| Crystal | Symmetry | Method | Bulk modulus [GPa] |
|---|---|---|---|
| NaFeTiO4 | Pmc2_1 | r2SCAN+U | 151 |